Calculated properties

r²SCAN shifted to the HSE06 gap predicts that YRbS4 (P4/nbm, No. 125) has a refractive index at long wavelengths of 2.30, an electronic permittivity of 5.27, a refractive index at 589 nm of 2.42, a birefringence at long wavelengths of 0.320, a birefringence at 589 nm of 0.377 and an onset of direct absorption at 1 per μm of 3.21 eV.